DFT results

(100) AgCu surface (P4/nmm), 7.1 Å film / vdW-DF-C09 (remark: doubtful: it includes the strain energy of another functional's geometry) / surface energy: 1.84 J/m²
Mg5LaY2 (I4/mmm), (100) surface, 7.9 Å film / HSE06 (remark: doubtful: it includes the strain energy of another functional's geometry) / surface energy: 0.96 J/m²
(11-20) Fe2CoNi3 surface (P-3m1), 7.4 Å film / HSE06 (remark: doubtful: it includes the strain energy of another functional's geometry) / surface energy: 1.56 J/m²
Sc6Sn2O (Fm-3m), (111) surface, 10.2 Å film / r2SCAN / surface energy: 1.18 J/m²
(110) LaPtAs surface (I41md), 4.5 Å film / r2SCAN / surface energy: 1.03 J/m²
(010) CeIrSb surface (Pnma), 9.1 Å film / r2SCAN+SOC (remark: doubtful: it includes the strain energy of another functional's geometry) / surface energy: 1.14 J/m²
Nb3W2Mo4 (P-3m1), (10-10) surface, 11.7 Å film / r2SCAN / surface energy: 3.25 J/m²
MnRh2Ga (Fm-3m), (110) surface, 6.3 Å film / PBEsol / surface energy: 2.10 J/m²